Crystal & Symmetry & Case & Theory & Result \\
\hline
Hf$_6$In$_2$N & P$\bar{3}$m1 & (0001)-oriented surface, 20.4 Å film & PBEsol & DOS near E$_F$ (about ±0.2 eV) 1.113 states/eV per atom \\
Sc$_2$HfGa & - & (110) surface slab, about 9 Å thick (on the ordered crystal's own axes) & HSE06 & calculated band gap 0.0 eV \\
lithium niobite (LiNbO$_2$) & R3m & (11$\bar{2}$0)-oriented surface, 10.1 Å film & MACE-MPA-0 (machine-learned potential) & surface formation energy 1.5 J/m² \\
La2NiGa10 & I4/mmm & (101) surface, 12.7 Å film & r2SCAN & DOS near E$_F$ (about ±0.2 eV) 0.287 states/eV per atom \\
Co$_2$PtNi$_2$Al$_5$ & P4/mmm & (101)-oriented surface, 5.5 Å film & HSE06 & calculated band gap 0.0 eV \\
ε-nickel nitride & - & Co atom occupying a Ni lattice site (Co$_\text{Ni}$), 1 in 18 & r2SCAN & DOS near E$_F$ (about ±0.4 eV) 0.725 states/eV per atom \\
Pb4S2SeTe & P-1 & neutral Se vacancy, 32-atom cell & HSE06 & calculated largest E$_g$ near the Fermi energy 0.712 eV; calculated highest occupied to lowest unoccupied eigenvalue gap 0.712 eV \\
BaIr2Sn2 & I4/mmm & - & PBEsol & formation energy per atom -0.4 eV atom⁻¹ \\